First-principles data

Within LDA, a Pt dopant on a Ni site in NiIr (No. 166) (1 in 16) is found to have a density of states within about 0.4 eV of the Fermi energy of 1.553 states/eV per atom.

Within r²SCAN+D3(BJ), Nb2Te3Se3 (Pm) is found to have a density of states within about 0.4 eV of the Fermi energy of 0.417 states/eV per atom and an E_mix (ref. NbTe3 and NbSe3, both P21/m) of 11.16 meV/atom.

Within HSE06, Pt2Pd8Sn (C2/m) is found to have a density of states within about 0.4 eV of the Fermi energy of 0.803 states/eV per atom.

Within vdW-DF-cx, CuPd2Co3Se8 (No. 160) is found to have a density of states within about 0.4 eV of the Fermi energy of 0.534 states/eV per atom.

Within HSE06, a neutral Mo vacancy (site 2 of 3) in Zr2TiMo3N6 (P312) (36-atom cell) is found to have a density of states within about 0.4 eV of the Fermi energy of 0.277 states/eV per atom.

A neutral In monovacancy in In4CuMg (No. 140) (24-atom cell) was studied in rev-vdW-DF2, where its density of states within about 0.4 eV of the Fermi energy equals 0.375 states/eV per atom.

Within LDA, a P dopant on an O site in InCu6O8 (No. 139) (1 in 16) is found to have a density of states within about 0.4 eV of the Fermi energy of 0.411 states/eV per atom.

Within r2SCAN, Si3C (No. 187) is found to have a density of states within about 0.4 eV of the Fermi energy of 0.130 states/eV per atom.

Within r2SCAN, AlZnCu2Se4 (No. 121) is found to have a density of states within about 0.4 eV of the Fermi energy of 0.503 states/eV per atom.

Within HISS, a Nb dopant on a vanadium site in MoV4Zr (No. 216) (1 in 16) is found to have a density of states within about 0.4 eV of the Fermi energy of 0.765 states/eV per atom.

Within HSE06, Ga substituting for Al (next to 1 Ag, 6 Al and 5 Cu) in Ag3Cu2Al5 (Cm) (1 in 15) is found to have a density of states within about 0.4 eV of the Fermi energy of 0.215 states/eV per atom.

An Au dopant on a Pd site (8-fold site) in Pd5Ba (No. 191) (1 in 30) was studied in HSE12, where its density of states within about 0.4 eV of the Fermi energy equals 0.514 states/eV per atom.